First-principles data

Crystal	Symmetry	System	Theory	Remark	Result
cubic Y2O3	Ia-3	Ge(Y)-Si(Y) associate, defect charge -2, Y site with CN = 6, host d(Y–O) = 2.25–2.33 Å	r2SCAN	-	average partial charge from Bader analysis of 2 oxygen atoms 3.6 Å away from the defect center -1.46 e; average partial charge from Bader analysis of 2 oxygen atoms 4.0 Å away from the defect center -1.44 e; net atomic charge from Bader analysis for one O atom 4.1 Å from the center of the defect -1.42 e; net atomic charge from Bader analysis for one Y atom 4.7 Å from the center of the defect 2.21 e; net atomic charge from Bader analysis for one O atom 5.1 Å from the center of the defect -1.43 e; net atomic charge from Bader analysis for one Y atom 5.1 Å from the center of the defect 2.20 e
alpha-quartz SiO2	P3221	N on O's site next to interstitial H, net spin 1 μB at charge +1 and 0 μB at charge 0	HISS	such values missed their lab check	free-to-bound emission linewidth at 0 K (electron capture in charge state +1) 0.74 eV
amorphous InGaO_x (In/Ga = 2/1)	-	O atom (neighbours In at 2.09 Å (which has 5 O), In at 2.11 Å (6 O), In at 2.28 Å (6 O), In at 2.46 Å (6 O)), pristine, quenched model 6, 1 eV broadening, energies calibrated against the measured ZnO peak	r2SCAN with half a core hole	not checked against measurements; a learned potential made the glass	O K-edge σ_abs at peak 1 of 4 1.26 Mb; absolute height of the 2nd of 4 peaks in the oxygen K-edge absorption spectrum 0.77 Mb; σ_abs at the 3rd of 4 O K-edge peaks 0.89 Mb; O K-edge absorption cross section at the 4th of 4 peaks 0.54 Mb
monoclinic ZrO2	P21/c	Mg on Zr's site next to N on O's site, charge +2, spin 1/2, on the O site with 3 Zr at a mean 2.09 Å, about C1 symmetry, nucleus: Zr with 6 O at 2.00 to 2.30 Å and 1 N at 2.63 Å, 2.63 Å from the atom with the most spin	HSE06	the isotropic part is numerically unsure by about 3 MHz; the isotropic part lacks core polarization	⁹¹Zr isotropic hyperfine coupling constant 12.2 MHz
ordered GeSe0.25S0.75	P-1	F(Se), ordered phase of the alloy, optimal growth conditions for incorporation, chemical potentials of -3.34 eV (F) and -0.48 eV (Se) relative to their elemental references	r2SCAN+rVV10 with HSE06 band edges	not checked against measurements	ΔEf(q = +1) with the Fermi energy at the VBM 0.49 eV; ΔEf(q = 0) with the Fermi energy at the VBM 1.75 eV; ΔEf(q = -1) with the Fermi energy at the VBM 2.39 eV; formation energy with the Fermi level at midgap 1.29 eV
zinc-blende ZnS(110) with one H2S per top-layer Zn, one third dissociated into SH and H	-	etch step *Zn + *SH + HI(g) → *Zn-I + H2S(g) (HI turning SH into H2S), lateral cell area of 1.22 nm²	r2SCAN+rVV10	not checked against measurements; a higher saddle may lie on the way; no saddle was found	Ea from the initial state of the path 0.38 eV
wurtzite ZnO with substitutional Li on 4.17% of cations, charge-compensated by O vacancies on 2.08% of the O sublattice	-	0 GPa, Zn46Li2O47 quasirandom supercell, single configuration	HSE06	the same calculation in r2SCAN+rVV10 missed its lab check	ε∞,⊥ 3.66; ε∞ parallel to c 3.70
an extra V atom in amorphous Ti47N33O20	-	relaxed from the largest voids, mean over sites	r2SCAN	this method missed its lab check; a learned potential made the glass; an estimate, as the glass settled further at some sites; single hops understate the barrier to diffusion	saddle-point solution energy of the lowest-barrier hop vs. bulk V 1.36 eV